When MgCd2Te3 (Imm2) is calculated with HSE06, the calculated band gap is 2.16 eV.